Relaxed structures from a DFT study of the aqueous cleavage of the Si-Cl bond of SiCl2(OH)-Cl by HF2⁻; 3 further explicit waters

They can include metastable forms and fragments. Learned potentials proposed many of the starting structures.

The products' complex (3 Cl, 2 F, 8 H, 4 O and 1 Si atoms, charge -1, singlet), relaxed in B3LYP-D4 in a continuum of water:
18
pbc="F F F"
O -0.694 0.939 -1.077
Si -1.073 1.664 0.362
Cl 0.3 2.979 1.248
Cl -2.157 3.336 -0.667
Cl -1.593 -2.379 1.27
F 2.102 -1.995 -1.12
F -2.438 1.294 1.156
O -0.251 -1.744 -1.447
O -0.29 0.292 1.261
O 2.192 -0.231 0.937
H -0.976 1.415 -1.874
H 1.069 -1.906 -1.277
H -0.704 -2.082 -0.631
H 0.712 0.103 1.117
H 2.714 0.546 0.684
H -0.772 -0.602 1.29
H -0.412 -0.77 -1.413
H 2.27 -0.858 0.181
